DFT results

With TASK on r²SCAN+rVV10 geometries, we obtain for a zero-bias MIM junction of FE Hf0.5Zr0.5O2(001) (Pca2_1) with W(110) on both sides (8 cation planes, ordered alloy, bcc W strained to fit the film, single-domain abrupt model, P vs cubic fluorite, top-interface electrode layer of Mo instead of W, P↓ away from the top) (remark: not checked against measurements) a ΔSBH_n (top interface, relative to unmodified) of 0.07 eV.